Simulation summary

HfMn$_{2}$P$_{2}$ [I4/mmm, #139], (100) surface plane, 3.8 Å slab / PBEsol+SOC (remark: doubtful: it includes the strain energy of another functional's geometry) / surface energy γ 2.21 J m⁻²
Ba2PbF6 [Immm], (100) surface, 8.6 Å film / N12 (remark: doubtful: it includes the strain energy of another functional's geometry) / surface energy γ 0.32 J m⁻²
Ba$_{2}$Al [P$\bar{6}$2m, #189], (10$\bar{1}$0) surface plane, 7.6 Å slab / r2SCAN meta-GGA / surface energy γ 0.42 J m⁻²
MgSnSb2 [I-42d], (110) surface, 4.6 Å film / HSE06 hybrid DFT / surface energy γ 0.42 J m⁻²
IrZnIn2 [P63/mmc], (11-20) surface, 11.1 Å film / r2SCAN+SOC (remark: doubtful: it includes the strain energy of another functional's geometry) / surface energy γ 1.06 J m⁻²
TiNiZnIn [F$\bar{4}$3m, #216], (110) surface plane, 8.7 Å slab / r2SCAN meta-GGA / surface energy γ 1.22 J m⁻²
TiRhCuSn [F$\bar{4}$3m, #216], (110) surface plane, 8.8 Å slab / optB86b-vdW (remark: doubtful: it includes the strain energy of another functional's geometry) / surface energy γ 1.64 J m⁻²
Mg$_{3}$Zn$_{2}$Sn [P4/mmm, #123], (110) surface plane, 7.0 Å slab / BEEF-vdW (remark: doubtful: it includes the strain energy of another functional's geometry) / surface energy γ 0.57 J m⁻²
Sr$_{2}$Ag [I4/mcm, #140], (101) surface plane, 7.9 Å slab / GGA-PBEsol / surface energy γ 0.46 J m⁻²
tetragonal K2RbH2F(110) slab [I4/mmm], thickness t = 8.4 Å / PET-MAD-S 1.6+D3(BJ) (machine-learned potential) / surface energy γ 0.25 J m⁻²
MgCd$_{4}$Se$_{2}$Te$_{3}$ [R3m, #160], (11$\bar{2}$0) surface plane, 8.9 Å slab / r2SCAN meta-GGA / surface energy γ 0.29 J m⁻²
GaAl$_{3}$N$_{2}$P$_{2}$ [P3m1, #156], (11$\bar{2}$0) surface plane, 5.2 Å slab / r2SCAN meta-GGA / surface energy γ 0.83 J m⁻²
Li$_{2}$SrSe$_{2}$ [P$\bar{3}$m1, #164], (11$\bar{2}$0) surface plane, 8.6 Å slab / DFT-LDA (remark: doubtful: it includes the strain energy of another functional's geometry) / surface energy γ 0.65 J m⁻²
cubic calcium hexafluorozirconate [Fm$\bar{3}$m, #225], (001) surface plane, 12.8 Å slab / SevenNet-l3i5 (machine-learned potential) / surface energy γ 0.35 J m⁻²
Zr$_{4}$GeC$_{2}$As [P$\bar{6}$m2, #187], (11$\bar{2}$0) surface plane, 8.4 Å slab / GGA-PBEsol / surface energy γ 2.12 J m⁻²
BaMg2FeH8 [P-3m1], (10-10) surface, 7.8 Å film / MS2 (remark: doubtful: it includes the strain energy of another functional's geometry) / surface energy γ 0.48 J m⁻²